First-principles data

## AlN, rhenium substituting for aluminum, +3 charge state, S = 1/2, symmetry close to Cs
PBEsol on HSE06 geometries results
total spin population on the Al atoms: 0.10 electrons
total spin population on the N atoms: 0.30 electrons
total spin population on the Re atoms: 0.60 electrons

## α-Al<sub>2</sub>O<sub>3</sub> (space group No. 167), complex of gallium substituting for aluminum and carbon substituting for aluminum, 0 charge state, S = 1/2, symmetry close to C1
r²SCAN on HSE06 geometries results
remark: this charge is never the stable one
total spin population on the Al atoms: 0.04 electrons
total spin population on the C atoms: 0.68 electrons
total spin population on the Ga atoms: 0.01 electrons
total spin population on the O atoms: 0.27 electrons